At the GGA-PBEsol level, MnNiAlSi (space group #216) shows a magnetization M of 0.08 Bohr magnetons per atom.
According to GGA-PBE, a (0001) surface slab of magnesium metastannate (thickness of about 10 Å, with substitution of the outermost Mg by Zn) has a mean nearest-neighbour distance of 2.006 Å, a height difference Δz between the highest and lowest atoms of 7.487 Å and a dNN between a substituted site and the rest of the film of 1.903 Å.
According to GGA-PBEsol, CdMnTe2 (space group #156) (remark: not the ground state) has a ΔHf of -0.13 eV/atom.
According to DFT-LDA, CSi5 (space group P-6m2) has a density of electronic states g(E) within roughly 0.4 eV on either side of the Fermi level of 0.135 states/eV per atom.
According to PBE+D3(BJ), a neutral Se-on-S antisite defect in WMoS2Se2 (space group #187) (24 atoms per supercell) has an average nearest-neighbor outward relaxation at the defect site of 0.026 Å and a max. displacement of host atoms of 0.027 Å.
According to r2SCAN meta-GGA, the (110) NiCuAl2 surface (space group #123) (thickness t = 4.1 Å) (remark: doubtful: it includes the strain energy of another functional's geometry) has an E_surf of 1.53 J m-2.
At the BLYP level, the (11-20) CoAl2 surface (space group #164) (thickness t = 4.1 Å) shows a WF of 3.51 eV.
According to GGA-PBE, a neutral In-on-Ga antisite defect in InGaAl2O6 (space group #146) (40 atoms per supercell) has a calculated maximum gap around the Fermi energy of 2.810 eV and a calculated highest occupied to lowest unoccupied eigenvalue gap of 2.810 eV.
At the vdW-DF2 level, a Se-on-Br substitution in VBrCl (space group #8) (1 of 12 replaced) shows a total magnetization of the cell of 0.991 μB and a largest local magnetic moment (spin contribution) of 2.754 μB.
At the RPBE level, rock-salt TiC (space group Fm-3m) shows a density of electronic states g(E) within roughly 0.4 eV on either side of the Fermi level of 0.157 states/eV per atom.
According to GGA-PBEsol, GeHf2SnO8 (space group P-4m2) has a ΔHf of -2.42 eV/atom.
According to GGA-PBEsol, TiMoN2 (space group P-6m2) has a bulk modulus of 331 GPa.
At the rigid-ion Morse (force field) level, SnGeTi2O8 (space group #47) shows a Hill-averaged shear modulus GH of 132.8 GPa, an E_VRH of 335.8 GPa and a maximum phonon frequency at Γ (simulation cell) of 911.2 1/cm.
According to PBEsol+D3(BJ), the (10-10) wurtzite zinc sulfide surface (thickness t = 6.7 Å) (remark: doubtful: it includes the strain energy of another functional's geometry) has an E_surf of 0.68 J m-2.
At the PBE+D3(BJ) level, a two-dimensional (2D) nanosheet of Al2SeS (space group #156) (1 monolayer) shows a cleavage energy Ecl of 0.28 J m-2.
Experimentally, undoped CuGaS2 (chalcopyrite, I-42d) has a band gap of 2.38 eV (298 K). At the r2SCAN+D3(BJ) level, a Hg-on-Ga substitution in chalcopyrite copper gallium sulfide (space group #122) (1 of 8 replaced) shows a calculated maximum gap around the Fermi energy of 1.096 eV and a calculated highest occupied to lowest unoccupied eigenvalue gap of 0.000 eV.
According to DFT-LDA, ScBi2AlO6 (space group #146) has a lattice constant a of 5.499 Å, a lattice parameter c of 13.63 Å, a ρ_calc of 8.179 g cm⁻³, a mean nearest-neighbour distance of 2.004 Å and an avg. distance from Bi to its 6 NNs of 2.388 Å.
According to GGA-PBEsol, a neutral Co vacancy in CoAg (space group R-3m) (32-atom cell) has a density of electronic states g(E) within roughly 0.4 eV on either side of the Fermi level of 1.100 states/eV per atom, a spin polarization near the Fermi level of -73.63 %, a total magnetization of the cell of 25.56 μB and a largest local magnetic moment (spin contribution) of 1.827 μB.
At the GGA-PBEsol level, a (110) surface slab of ScTaGaAl (around 7 Å in thickness, indices relative to the ordered structure's axes, outermost Al exchanged for Ge) shows a mean nearest-neighbour distance of 2.709 Å, a height difference Δz between the highest and lowest atoms of 5.152 Å and a dNN between a substituted site and the rest of the film of 2.655 Å.
At the rigid-ion Morse (force field) level, SnGeSi4O12 (space group #5) shows a bulk modulus of 30 GPa.
At the MS2 level, Ca6As3BrCl2 (space group #157) shows a ΔHf of -1.67 eV/atom.
At the GGA-PBEsol level, the (010) TaNb2CN2 surface (space group #44) (thickness t = 8.8 Å) shows a mean nearest-neighbour distance of 2.137 Å, a geometric slab thickness excluding atomic radii of 7.008 Å and a shortest interatomic contact of 2.052 Å.
At the MACE-MPA-0 (machine-learned potential) level, the (100) YRu2P2 surface (space group #139) (thickness t = 8.0 Å) shows an E_surf of 1.67 J m-2.
According to PBE+D3(BJ), a two-dimensional (2D) nanosheet of In2Sb2S3Te3 (space group #8) (1 monolayer) has a mean nearest-neighbour distance of 2.720 Å, a height difference Δz between the highest and lowest atoms of 6.771 Å, a lattice constant a of 4.019 Å and a lattice parameter b of 7.064 Å.